{"compound": "Ca3Al2Ir2O12", "space_group": "P1", "method": "r²SCAN+rVV10", "highest magnetic moment on any atom [μ_B]": 1.00, "magnetisation μ0M [T]": 0.00, "energetic preference for ferromagnetism over the lowest-lying alternative ordering [meV per magnetic atom]": -110}
{"compound": "Zn2SnSe4", "space_group": "I-42m", "method": "HSE06", "atomic volume [A^3/atom]": 26.2}
{"compound": "Tl2Cu3Pd3O8", "space_group": "C2/c", "method": "HSE06+D3", "computed smallest valence-to-conduction band separation at the same k-point [eV]": 1.84, "ρ_calc [g/cm3]": 8.44}
{"compound": "RbMgP", "space_group": "P6_3/mmc, hexagonal", "method": "PBE", "computed smallest valence-to-conduction band separation at the same k-point [eV]": 0.84}